How well do first-principles methods describe Ta3VS6 (P6322)?

Band gap: calculated: r2SCAN 0.00 eV; HSE06 0.00 eV; r²SCAN+rVV10 0.00 eV | expt.: 0 eV (metallic, no gap)